Calculated properties

## orthorhombic intermetallic Sc9Hf2Zr [Immm], under uniaxial strain of -1.5% in the [010] direction
SevenNet-0 (machine-learned potential) results
volume per atom: 23.6 Å³/atom

## orthorhombic tridymite (silicon(IV) oxide) [C2221], at p = 1.5 GPa
HSE06+BSE results
electron–hole binding energy of the lowest direct excitonic state: 1.360 eV
index of refraction n at a wavelength of 589 nm accounting for electron-hole attraction: 1.584
experimental value: SiO2 (phase not stated) at ambient pressure: refractive index = 1.55 (mean index); SiO2 (α-quartz, P3121) at ambient pressure: exciton binding energy = 0.6 eV (single crystal, approximate, absorption edge minus first exciton peak)

## cubic intermetallic YScZn2 [Fm-3m]
HSE06 hybrid DFT results
ΔH_f: -0.39 eV/atom

## Sc2AlN3 [Immm]
DFT (PBEsol) results
Voigt–Reuss–Hill shear modulus: 159.3 GPa
E_Hill: 385.7 GPa
Poisson's ratio (Voigt–Reuss–Hill average): 0.210
isotropic aggregate V_P: 10.10 km s⁻¹
aggregate shear-wave velocity V_S: 6.115 km s⁻¹

## Pb2O3 [P21/c], at 12 GPa
r2SCAN meta-GGA results
frequency of the lowest Γ-point optical mode (negative values denote imaginary frequencies): 47.84 cm-1
mean high-frequency relative permittivity: 6.814
static refractive index n(0) averaged over directions: 2.610

## 1T-manganese diselenide
BEEF-vdW results
remark: doubtful: it relaxed to a cell whose proportions differ from the given one's by over 8%
calculated electronic band gap: 0.00 eV

## orthorhombic intermetallic LaNiAl2 [Cmcm]
DFT (PBEsol) results
Θ_D (elastic): 347.9 K

## orthorhombic nickel monogermanide, under biaxial strain of -3% in the (001) plane, other dimensions fixed
HSE06 hybrid DFT results
calculated electronic band gap: 0.00 eV

## trigonal titanium molybdenum ruthenium nitride (TiMo2RuN4) [P-3m1]
DFT-LDA results
density of electronic states g(E) within roughly 0.2 eV on either side of the Fermi level: 0.661 states/eV per atom

## BeAg2GeSe4 [I-4]
HSE06 hybrid DFT results
ΔH_f: -0.45 eV/atom

## monoclinic rubidium potassium sodium bromide (RbK2NaBr4) [P2/m], +1.5% (001) biaxial strain
MACE-MPA-0 (machine-learned potential) results
E(ε) − E(0): 1.060 meV atom⁻¹
average in-plane stress (tensile positive): 0.296 GPa

## AgInSn [Cm]
HSE06 hybrid DFT results
calculated electronic band gap: 0.00 eV